We ran DFT (r2SCAN) on Zr6Co6LiNi2 in Immm and found that its ΔEf is -0.17 eV atom⁻¹.
When tetragonal Hf4VC5 in I4/mmm is calculated with r2SCAN+SOC, the near-Fermi-level density of states (DOS, window half-width ≈ 0.4 eV) is 0.289 states/eV per atom.